Calculated properties

Ca2AuCu3Ge4 (P-4m2), neutral Cu-on-Ge antisite (site 3 of 3), 30-atom cell by r²SCAN+SOC => D(E) averaged from about 0.4 eV below to about 0.4 eV above E_F 0.378 states/eV per atom
S4Se2Sn2Ta (P-3m1), neutral native Sn interstitial (Sn_i), 36-atom cell by r²SCAN+D3(BJ) => D(E) averaged from about 0.4 eV below to about 0.4 eV above E_F 0.250 states/eV per atom
LaMnRhGe2 (I-4m2), Ni substituting for Rh, 1 in 6 by PBEsol => D(E) averaged from about 0.4 eV below to about 0.4 eV above E_F 0.697 states/eV per atom, spin polarisation of the electronic states near the Fermi level 4.28 %, total magnetic moment per cell 0.638 μB, maximum site-projected spin moment 2.800 μB
TiAsSe4 (P2/m) by LDA => D(E) averaged from about 0.4 eV below to about 0.4 eV above E_F 0.455 states/eV per atom
ordered Hf0.5Zr0.5As0.5P0.5 (P63mc), substitutional Nb impurity at the Zr site (Nb_Zr), 1 in 8 by r2SCAN => D(E) averaged from about 0.4 eV below to about 0.4 eV above E_F 0.270 states/eV per atom
delta-AuSn (P63/mmc), Ru substituting for Au, 1 in 16 by PBEsol => D(E) averaged from about 0.4 eV below to about 0.4 eV above E_F 0.370 states/eV per atom
BaGaGePbPt (Aem2) by LAK => D(E) averaged from about 0.4 eV below to about 0.4 eV above E_F 0.372 states/eV per atom
AsBaNb (P4/nmm) by r2SCAN => D(E) averaged from about 0.4 eV below to about 0.4 eV above E_F 0.413 states/eV per atom